{"formula": "fluorine at the [1-10] tilt Σ11 (113) symmetric coincidence-site-lattice grain boundary in FCC Cu", "case": "most stable interstitial site, one solute atom per 0.85 nm²", "xc": "r²SCAN", "remark": "this method missed its lab check", "segregation energy relative to a substitutional site in bulk Cu (negative = favorable segregation) [eV]": -0.02}